{"compound": "sixth transition state in the aqueous cleavage of the Ta-O bond of TaO(OH)2-OTaO(OH)2 (a cluster model of Ta2O5) by two HF", "system": "3 further explicit waters, etchant at 1 mol/L, its parts already together, a path on which the metal first binds the new group; at this point: Ta-O breaks", "method": "ωB97M-V/SMD//B3LYP-D4", "Ta–O(leaving group) Wiberg bond index": 0.03, "IAO partial charge of the central Ta [e]": 2.02, "charge of the departing O atom in the intrinsic atomic orbital basis [e]": -0.70}
{"compound": "the third intermediate in the aqueous cleavage of the Ta-O bond of TaO(OH)2-OTaO(OH)2 (a cluster model of Ta2O5) by H2O2 (keeping its O-O bond)", "system": "3 further explicit waters, etchant at 1 mol/L, a path on which the metal first binds the new group; at this point: with the bond whole and a new group other than water on the metal", "method": "ωB97M-V/SMD//B3LYP-D4", "Ta–O(leaving group) Wiberg bond index": 0.74, "IAO partial charge of the central Ta [e]": 2.00, "charge of the departing O atom in the intrinsic atomic orbital basis [e]": -0.81}
{"compound": "second transition state in the aqueous cleavage of the Ta-O bond of TaO(OH)2-OTaO(OH)2 (a cluster model of Ta2O5) by acetic acid", "system": "3 further explicit waters, etchant at 1 mol/L, a path on which the metal first binds the new group; at this point: H transfer", "method": "ωB97M-V/SMD//B3LYP-D4", "Ta–O(leaving group) Wiberg bond index": 0.51, "IAO partial charge of the central Ta [e]": 1.99, "charge of the departing O atom in the intrinsic atomic orbital basis [e]": -0.84}
{"compound": "the fifth transition state in the aqueous cleavage of the Ta-O bond of TaO(OH)2-OTaO(OH)2 (a cluster model of Ta2O5) by H2O2 (keeping its O-O bond)", "system": "3 further explicit waters, etchant at 1 mol/L, a path on which the metal first binds the new group; at this point: Ta-O breaks", "method": "ωB97M-V/SMD//B3LYP-D4", "Ta–O(leaving group) Wiberg bond index": 0.08, "IAO partial charge of the central Ta [e]": 2.02, "charge of the departing O atom in the intrinsic atomic orbital basis [e]": -0.80}
{"compound": "fourth intermediate in the aqueous cleavage of the Ta-O bond of TaO(OH)2-OTaO(OH)2 (a cluster model of Ta2O5) by two HF", "system": "3 further explicit waters, etchant at 1 mol/L, its parts already together, a path on which the metal first binds the new group; at this point: with the bond whole and a new group other than water on the metal", "method": "ωB97M-V/SMD//B3LYP-D4", "Ta–O(leaving group) Wiberg bond index": 0.46, "IAO partial charge of the central Ta [e]": 2.07, "charge of the departing O atom in the intrinsic atomic orbital basis [e]": -0.81}
{"compound": "1st TS of Ta-O scission in Ta2O5 wet etching (etchant H2SO4, water solvent, cluster model TaO(OH)2-OTaO(OH)2)", "system": "3 further explicit waters, etchant at 1 mol/L, its parts already together, a path on which the metal first binds the new group; at this point: Ta-O forms and H transfer", "method": "ωB97M-V/SMD//B3LYP-D4", "Ta–O(leaving group) Wiberg bond index": 0.94, "IAO partial charge of the central Ta [e]": 2.04, "charge of the departing O atom in the intrinsic atomic orbital basis [e]": -0.79, "Wiberg index of the developing Ta···O bond": 0.05}
{"compound": "the fourth intermediate in the aqueous cleavage of the Ta-O bond of TaO(OH)2-OTaO(OH)2 (a cluster model of Ta2O5) by H2O2 (keeping its O-O bond)", "system": "3 further explicit waters, etchant at 1 mol/L, a path on which the metal first binds the new group; at this point: with the bond whole and a new group other than water on the metal", "method": "ωB97M-V/SMD//B3LYP-D4", "Ta–O(leaving group) Wiberg bond index": 0.45, "IAO partial charge of the central Ta [e]": 1.97, "charge of the departing O atom in the intrinsic atomic orbital basis [e]": -0.81}
{"compound": "third transition state in the aqueous cleavage of the Ta-O bond of TaO(OH)2-OTaO(OH)2 (a cluster model of Ta2O5) by HF2⁻ with NH4⁺", "system": "3 further explicit waters, etchant at 1 mol/L, its parts already together, a path on which the metal first binds the new group; at this point: 3 H transfers", "method": "ωB97M-V/SMD//B3LYP-D4", "Ta–O(leaving group) Wiberg bond index": 0.69, "IAO partial charge of the central Ta [e]": 2.04, "charge of the departing O atom in the intrinsic atomic orbital basis [e]": -0.85}
{"compound": "transition state 3 in the aqueous-phase Ta–O scission of the Ta2O5 model cluster TaO(OH)2-OTaO(OH)2 by HF", "system": "3 further explicit waters, etchant at 1 mol/L, a path on which the metal first binds the new group; at this point: Ta-O breaks", "method": "ωB97M-V/SMD//B3LYP-D4", "Ta–O(leaving group) Wiberg bond index": 0.04, "IAO partial charge of the central Ta [e]": 2.08, "charge of the departing O atom in the intrinsic atomic orbital basis [e]": -0.82}
{"compound": "TS3 (aqueous Ta–O cleavage by HF2⁻, TaO(OH)2-OTaO(OH)2 cluster model of Ta2O5)", "system": "3 further explicit waters, etchant at 1 mol/L, a path on which the metal first binds the new group; at this point: 2 H transfers", "method": "ωB97M-V/SMD//B3LYP-D4", "Ta–O(leaving group) Wiberg bond index": 0.78, "IAO partial charge of the central Ta [e]": 2.05, "charge of the departing O atom in the intrinsic atomic orbital basis [e]": -0.85}
{"compound": "transition state in the aqueous cleavage of the Ta-O bond of TaO(OH)2-OTaO(OH)2 (a cluster model of Ta2O5) by acid hydrolysis with H3O⁺", "system": "4 further explicit waters, etchant at 1 mol/L, hydrolysis; at this point: Ta-O breaks", "method": "ωB97M-V/SMD//B3LYP-D4", "Ta–O(leaving group) Wiberg bond index": 0.06, "IAO partial charge of the central Ta [e]": 2.07, "charge of the departing O atom in the intrinsic atomic orbital basis [e]": -0.79}
{"compound": "first transition state in the aqueous cleavage of the Ta-O bond of TaO(OH)2-OTaO(OH)2 (a cluster model of Ta2O5) by HF2⁻ with NH4⁺", "system": "3 further explicit waters, etchant at 1 mol/L, its parts already together, a path on which the metal first binds the new group; at this point: Ta-F forms", "method": "ωB97M-V/SMD//B3LYP-D4", "Ta–O(leaving group) Wiberg bond index": 0.91, "IAO partial charge of the central Ta [e]": 1.98, "charge of the departing O atom in the intrinsic atomic orbital basis [e]": -0.82, "Wiberg index of the developing Ta···F bond": 0.06}
{"compound": "first intermediate in the aqueous cleavage of the Ta-O bond of TaO(OH)2-OTaO(OH)2 (a cluster model of Ta2O5) by HO2⁻ (keeping its O-O bond)", "system": "3 further explicit waters, etchant at 1 mol/L, a path on which the metal first binds the new group; at this point: with the bond whole and a new group other than water on the metal", "method": "ωB97M-V/SMD//B3LYP-D4", "Ta–O(leaving group) Wiberg bond index": 0.44, "IAO partial charge of the central Ta [e]": 1.90, "charge of the departing O atom in the intrinsic atomic orbital basis [e]": -0.82}
{"compound": "fourth transition state in the aqueous cleavage of the Ta-O bond of TaO(OH)2-OTaO(OH)2 (a cluster model of Ta2O5) by two HF", "system": "3 further explicit waters, etchant at 1 mol/L, its parts already together, a path on which the metal first binds the new group; at this point: 2 H transfers", "method": "ωB97M-V/SMD//B3LYP-D4", "Ta–O(leaving group) Wiberg bond index": 0.67, "IAO partial charge of the central Ta [e]": 2.00, "charge of the departing O atom in the intrinsic atomic orbital basis [e]": -0.86}